First-principles data

rVV10 gives monoclinic Hf₃S₄SeTe (space group Cm) (remark: doubtful: the average over energy may be far from the value at the Fermi level itself, and can even change the other way) a density of states N(E) averaged over approximately E_F ± 0.4 eV of 0.137 states/eV per atom.
DFT-r2SCAN predicts that the D019 WIr₃ (101̄0) surface (slab thickness = 4.8 Å) (remark: doubtful) has a density of states N(E) averaged over approximately E_F ± 0.2 eV of 1.002 states/eV per atom.
DFT-PBEsol predicts that orthorhombic Nb₂CuSi₂ (space group Immm) (remark: without LO-TO splitting) has a top zone-centre optical mode of 463 cm⁻¹.
optB88-vdW predicts that Ta incorporated on the Hf sublattice (Ta_Hf) in rhombohedral Hf₂GaN (space group R3̄m) (on 1 of 14 sublattice sites) has a density of states N(E) averaged over approximately E_F ± 0.4 eV of 0.356 states/eV per atom.
DFT-r2SCAN predicts that orthorhombic Li₄Ba₂As₃P (space group Amm2) has a calculated bandgap energy of 0.4 eV.
OFR2 predicts that Sr8Mg (space group I4/mmm) has a calculated bandgap energy of 0.0 eV.
DFT-r2SCAN gives the trigonal Ni₂AuCuSn₄ (101̄0) surface (space group P3̄m1) (slab thickness = 10.5 Å) a density of states N(E) averaged over approximately E_F ± 0.2 eV of 0.527 states/eV per atom.
DFT-PBEsol gives the (101) surface of Ir3Si (space group I4/mcm) (10.9 Å film) a γ_surf of 2.6 J m⁻².
DFT-HSE06 predicts that a neutral N interstitial in HfTiN2 (space group P63/mmc) (32-atom cell) has a density of states N(E) averaged over approximately E_F ± 0.4 eV of 0.108 states/eV per atom.
SCAN+rVV10 gives the trigonal Li₂BaCaP₂ (112̄0) surface (space group P3̄m1) (slab thickness = 11.0 Å) an electron affinity (EA) of 2.1 eV.
HSE12 predicts that In5P4Sb (space group I-4) has a calculated bandgap energy of 1.3 eV.
DFT-PBEsol predicts that a (100) film of CaZn₂GaAl (~10 Å slab cut parallel to the {100} planes of the tetragonal parent structure) has a calculated bandgap energy of 0.0 eV.